GaP (No. 166) (-1% biaxial strain in the (11-20) plane) was studied in AM05, where its energy relative to the unstrained structure equals 2.249 meV atom⁻¹ and its average in-plane normal stress (+ tensile, − compressive) equals -1.752 GPa.